DFT results

crystal, space group, case, functional, specific surface energy [J/m2]
K2Dy4Cu4S9, C2/m, (001) surface, DFT (r2SCAN), 0.49
Cs2PtSn3, P-62m, (10-10) surface, r2SCAN+rVV10, 0.27